Calculated properties

With SevenNet-0 (machine-learned potential), we obtain for CoRh (No. 59) an arithmetic mean of the Voigt and Reuss shear moduli of 49.82 GPa, a modulus of elasticity (Hill average) of 136.7 GPa, a Poisson's ratio (Voigt–Reuss–Hill average) of 0.372, a speed of sound (longitudinal, polycrystalline) of 4.802 km s⁻¹, a transverse wave speed c<sub>T</sub> in a polycrystalline solid of 2.169 km s⁻¹ and a θ<sub>D</sub>^el of 312.2 K.